Simulation summary

crystal  system  theory  remark  result
clean Mo(110)  reaction [C6H17N2Si]* + Mo(CO)6 → [C6H17N2Si]Mo(CO)5* + CO at a full inhibitor layer of bis(dimethylamino)dimethylsilane (bound by SiMe2(NMe2)2 → SiC6H17N2* + ½ H2; 2.0 per nm²), cell footprint 1.54 nm², gas pressure set to 10 Pa  transition-state theory on optB88-vdW//r2SCAN+rVV10  not checked against measurements; an unconfirmed saddle; other bonds change too; with estimated vibrations  log10 of the rate constant of the reaction from the adsorbed state in s⁻¹ (250 °C) -9.5
β-Si3N4(0001) with 6.0 OH and 6.0 NH per nm², carrying the product of O-H* + Mo(PhEt)2 → O-Mo(PhEt)(PhEt·H)*  reaction Mo(PhEt)(PhEt·H)* + H2 → MoH(PhEt)* + PhEt·H2, cell footprint 1.50 nm², gas pressure set to 10 Pa  transition-state theory on HSE06-D3(BJ)//r2SCAN+rVV10  not checked against measurements; a higher saddle may lie on the way; a lower path may exist; the reference surface relaxed to a lower form; the slab has a lower form; the surface rearranged as it relaxed; with estimated vibrations  log10 of the net rate per site in s⁻¹, ignoring competing reactions (150 °C) -8.6; log10 of the net rate per site in s⁻¹, ignoring competing reactions (250 °C) -6.3; log10 of the net rate per site in s⁻¹, ignoring competing reactions (350 °C) -4.8; log10 of the net rate per site in s⁻¹, ignoring competing reactions (450 °C) -3.7
clean Ru(0001)  reaction Ir(acac)3 → Ir(acac)2* + acac* (Ir(acac)3 = tris(acetylacetonato)iridium), cell footprint 1.57 nm², gas pressure set to 10 Pa  transition-state theory on rev-vdW-DF2//r2SCAN+rVV10  this method missed its lab check on sticking probabilities; crowded by its periodic images; the adsorbed molecule has a nearly broken bond; with estimated vibrations  log10 of the rate constant of the reaction from the adsorbed state in s⁻¹ (250 °C) 0.9
bare TiN(100) slab  reaction SiMe2(nOct)(NMe2) → SiMe2(nOct)* + NMe2* (SiMe2(nOct)(NMe2) = (dimethylamino)dimethyl(octyl)silane), 1.78 nm² of surface per supercell  r2SCAN+rVV10  this method missed its lab check on barriers; crowded by its periodic images  activation barrier (from the adsorbed state) 1.54 eV